Computed values

CoCu3 in P-6m2; r2SCAN; bulk modulus 170 GPa